{"formula": "BaInGeH", "sg": "R-3m", "case": "(10-11) surface", "xc": "r2SCAN+rVV10", "surface energy [J/m²]": 0.6}
{"formula": "Ni13Sn3Te2", "sg": "I4/mmm", "case": "(001) surface, no spin", "xc": "r²SCAN", "surface energy [J/m²]": 0.4}
{"formula": "KNa2BN2", "sg": "I4/mmm", "case": "(100) surface", "xc": "r2SCAN+rVV10", "surface energy [J/m²]": 0.7}
{"formula": "rock-salt ScC", "sg": "Fm-3m", "case": "(311) surface", "xc": "GGA-PBE", "surface energy [J/m²]": 0.7}
{"formula": "Ca3SbN", "sg": "Pm-3m", "case": "(100) surface plane", "xc": "r2SCAN+rVV10", "remark": "may be polar", "surface energy [J/m²]": 1.2}
{"formula": "Th2Zn", "sg": "I4/mcm", "case": "(101) surface", "xc": "GGA-PBE", "surface energy [J/m²]": 1.2}
{"formula": "Ac3Pd2As2 (actinium palladium arsenide)", "sg": "R-3m", "case": "(10-17) surface plane", "xc": "r²SCAN", "surface energy [J/m²]": 0.7}
{"formula": "LaRhSi", "sg": "P213", "case": "(100) surface", "xc": "r2SCAN+rVV10", "surface energy [J/m²]": 1.6}
{"formula": "spinel Y2CdSe4", "sg": "Fd-3m", "case": "(100) surface plane, alternate slab termination", "xc": "r2SCAN+rVV10", "remark": "may be polar", "surface energy [J/m²]": 0.8}
{"formula": "BaAuH (barium gold hydride)", "sg": "P6_3/mmc", "case": "(10-10) surface plane", "xc": "r2SCAN+rVV10", "surface energy [J/m²]": 0.7}
{"formula": "BaMg2Si2 (barium magnesium silicide)", "sg": "I4/mmm", "case": "(112) surface plane", "xc": "r²SCAN", "surface energy [J/m²]": 0.8}
{"formula": "RhPtGe", "sg": "Pnma", "case": "(211) surface", "xc": "r²SCAN", "surface energy [J/m²]": 1.8}
{"formula": "RhSbS", "sg": "P2_13", "case": "(201) surface plane", "xc": "r2SCAN+rVV10", "surface energy [J/m²]": 1.6}
{"formula": "Ba2MgB6O12", "sg": "R-3", "case": "(01-15) surface plane", "xc": "r2SCAN+rVV10", "surface energy [J/m²]": 0.6}
{"formula": "TlScTe2", "sg": "P-3m1", "case": "(0001) surface", "xc": "r2SCAN+rVV10", "surface energy [J/m²]": 0.3}
{"formula": "intermetallic CsPt5", "sg": "P6/mmm", "case": "(10-10) surface plane, alternate slab termination", "xc": "GGA-PBE", "surface energy [J/m²]": 0.8}